Calculated properties

compound, functional, remark, energy of a surface-bond-breaking form relative to the ground-state intact form [eV]
Ti_6 cluster on low-cristobalite SiO2(101) with 4.9 single silanol groups per square nanometre, r²SCAN+rVV10, "this method missed its lab check; reactions weren't searched for, so a lower one may exist", -6.72
2-atom Ta cluster on bare distorted cubic TaN(100), PBEsol, "a soft, vacancy-free slab, unlike the real crystal; the same calculation in r2SCAN+rVV10 missed its lab check; reactions weren't searched for, so a lower one may exist", -0.70
"a 3-atom W cluster on hydroxylated α-Al2O3(0001), with 15.3 bridging OH per nm²", r²SCAN+rVV10, "this method missed its lab check; reactions weren't searched for, so a lower one may exist", -1.92
"Mo_2/Si(100)-p(2×2), clean, asymmetric dimers", r²SCAN+rVV10, "this method missed its lab check; reactions weren't searched for, so a lower one may exist", -0.26
2-atom Mo cluster on the Al(111) surface, r²SCAN+rVV10, "this method missed its lab check; reactions weren't searched for, so a lower one may exist", -0.06
W_n cluster (n = 5) adsorbed on a 1T-phase PtSe2 monolayer, r²SCAN+rVV10, "this method missed its lab check; reactions weren't searched for, so a lower one may exist", -9.44
a 5-atom W cluster on β-Si3N4(10-10) with 4.5 NH2 and 4.5 NH per nm², r²SCAN+rVV10, "this method missed its lab check; reactions weren't searched for, so a lower one may exist", -1.60
W_2 on TiN(111) with the next N plane completely substituted by NH groups, r²SCAN+rVV10, "an idealized termination; this method missed its lab check; reactions weren't searched for, so a lower one may exist", -1.29
Rh_n cluster (n = 4) adsorbed on a 1T-phase SnS2 monolayer, r²SCAN+rVV10, "this method missed its lab check; reactions weren't searched for, so a lower one may exist", -4.67
Ta_5 cluster on monolayer MoS2, r²SCAN+rVV10, "this method missed its lab check; reactions weren't searched for, so a lower one may exist", -5.11
"Co_6 on Ru(0001)-(2×2)-O (0.25 ML, hcp sites)", r²SCAN+rVV10, "the slab's magnetism may be an artefact; this method missed its lab check; reactions weren't searched for, so a lower one may exist", -1.65
W_6 cluster on monolayer MoTe2, r²SCAN+rVV10, "this method missed its lab check; reactions weren't searched for, so a lower one may exist", -4.15